At the PET-OMAD-S (machine-learned potential) level, Ge2Si3 (space group Imma) shows a bulk modulus of 79 GPa.
According to GGA-PBEsol, AuAlSe2 (space group P42/m) has a bulk modulus of 14 GPa.
According to GGA-PBEsol, MgZnGaAl2 (space group I4mm) has a bulk modulus of 70 GPa.
According to HSE06, Ag2P2O7 (space group C2/m) has a bulk modulus of 67 GPa.
At the GGA-PBEsol level, HfTi2O (space group Cmmm) shows a bulk modulus of 162 GPa.
According to GGA-PBEsol, InAl4BAs6 (space group P3m1) has a bulk modulus of 73 GPa.
At the PET-MAD-S 1.6 (machine-learned potential) level, ZrWSn2Se6S2 (space group C2/m) shows a bulk modulus of 34 GPa.
At the GGA-PBEsol level, La2AsSe (space group Pmmn) shows a bulk modulus of 75 GPa.
According to HSEsol, Sb2GaN2As (space group P3m1) has a bulk modulus of 89 GPa.
According to LDA, SnPbGe3Si3 (space group Pm) has a bulk modulus of 68 GPa.
At the HISS level, ScZnGa5 (space group P4/mmm) shows a bulk modulus of 71 GPa.
According to HSE06, TiRh2Ga (space group I4/mmm) has a bulk modulus of 223 GPa.
At the PET-MAD-S 1.6 (machine-learned potential) level, CaMg5As4 (space group P-3m1) shows a bulk modulus of 54 GPa.
At the PET-OMat-S (machine-learned potential) level, InGa3Sb4 (space group Pmm2) shows a bulk modulus of 41 GPa.
According to GGA-PBEsol, Al4SiO8 (space group C2/m) has a bulk modulus of 191 GPa. When Al4SiO8 (mullite, Pbam) is measured, the bulk modulus is 166.5 GPa (single crystal, 298 K, derived from single-crystal elastic constants, resonant ultrasound spectroscopy).
At the GGA-PBEsol level, Cr3Si-type Nb3Os shows a bulk modulus of 245 GPa.